Calculated properties

When the (110) surface plane of zincblende MgSe (thickness t = 8.4 Å) is calculated with vdW-DF, the ionization potential is 6.08 eV. We ran DFT (PBE) on the (11-20) surface plane of ordered Ga₀.₅Al₀.₅As in P3m1, No. 156 (thickness t = 8.1 Å) and found that its electron affinity (EA) is 3.77 eV. We ran RPBE on the (10-10) surface plane of AuZn in P6₃/mmc, No. 194 (thickness t = 3.4 Å) and found that its calculated energy band gap is 0.00 eV. In the lab, bulk AuZn (CsCl type, Pm-3m) shows a band gap of 0 eV (a metal, no gap). We ran r2SCAN+rVV10 on the (010) surface plane of TiSi in Cmmm, No. 65 (thickness t = 10.3 Å) (remark: doubtful: it includes the strain energy of another functional's geometry) and found that its surface energy per unit area is 1.42 J m-2.